compound & space group & case & functional & result \\
\hline
Ni3Ge2 & Pmma & Ge and Ni on each other's sites, charge: 0 & r²SCAN & antisite pair formation energy (nearby sites) 1.61 eV \\
dibarium trisilicate (Ba2Si3O8) & P21 & (001) face, outermost layer O, subsurface Ba, from the bulk band edges & r²SCAN & E_vac − E_CBM 0.38 eV \\